DFT results

Within r²SCAN, rhombohedral Rh2IrPd in R-3m (remark: the magnetic order is undecided) is found to have a magnetic moment of 0.09 μB/atom.
tetragonal Gd2RuPd in P4/mmm was studied in r²SCAN, where its volume equals 20.9 Å³/atom.
Within r²SCAN, the cubic LiPd2Bi (110) surface in Fm-3m is found to have a surface energy of 0.65 J/m2.
orthorhombic Li4TiS4 in I222 was studied in r2SCAN+rVV10, where its density equals 1.93 g/cm³, its energy above competing phases equals 59 meV/atom and its cohesive energy equals 4.12 eV/atom.